DD-RSH-CAM run on HgZn2Te3 (Cc, monoclinic), point defect Al(Zn), Wyckoff position 4a (0.0, 0.42, 0.0) finished: transition level ε(+/0) measured from the VBM = 1.79 eV, transition level ε(+/0) measured down from the CBM = 0.00 eV
r²SCAN run on BN (F-43m, cubic), point defect H(i) finished: transition level ε(+/0) measured from the VBM = 3.25 eV, transition level ε(0/-) measured from the VBM = 3.43 eV
r²SCAN run on diamond-cubic Si (Fd-3m, cubic), diffusion of interstitial nickel, q = 0 finished: Em (3D) = 0.12 eV
r2SCAN+U run on CoFeO(PO4) (Pnma, orthorhombic), (010) surface plane, outermost layer half a layer of Co, subsurface O finished: local magnetic moment of the topmost Co atoms = 2.46 μB, local magnetic moment of the topmost Fe atoms = 3.84 μB
r2SCAN+rVV10 run on Bi2OS2 (C2/m, monoclinic), (40-1) surface plane, outermost layer half a layer of Bi, subsurface S (out of OS), O (out of OS), half a layer of Bi and S finished: specific surface energy = 0.42 J/m^2
r2SCAN with HSE06 band edges run on orthorhombic perovskite ScAlO3, point defect H(i), optimal growth conditions for forming the defect finished: defect formation enthalpy with the Fermi energy at midgap = 1.92 eV
HSE06 run on γ-Sr2GeSe4, point defect Ni(Ge) finished: transition level ε(-/2-) measured from the VBM = 1.48 eV, transition level ε(-/2-) measured down from the CBM = 1.22 eV
r²SCAN run on Zr5AgSn3 (P63/mcm, hexagonal), (0001) surface plane, outermost layer ZrAg (out of Zr2Ag), subsurface Zr3Sn3 finished: workfunction = 3.49 eV
r2SCAN with HSE06 band edges run on ferroelectric LiTaO3 (R3c, rhombohedral), point defect Cl(i), optimal growth conditions for forming the defect finished: defect formation energy ΔHD,q (q = +5, EF = EV) = -2.80 eV, defect formation energy ΔHD,q (q = +2, EF = EV) = 0.92 eV, defect formation energy ΔHD,q (q = +1, EF = EV) = 3.02 eV, defect formation energy ΔHD,q (q = 0, EF = EV) = 5.93 eV, defect formation energy ΔHD,q (q = -1, EF = EV) = 8.20 eV
r²SCAN run on wolframite-type ScNbO4, (011) surface plane, outermost layer O, subsurface Sc finished: outward relaxation of surface O atoms relative to the slab center = -0.03 angstrom
r²SCAN run on BaLu2O4 (Pnma, orthorhombic), neutral point defect V(Lu), Wyckoff position 4c at (0.07, 0.25, 0.39), Lu-rich limit finished: E_f = 12.71 eV
r2SCAN with HSE06 band edges run on ScAlCO (P63mc), interstitial H finished: transition level ε(+/-) measured from the VBM = 1.71 eV, transition level ε(+/-) measured down from the CBM = 0.46 eV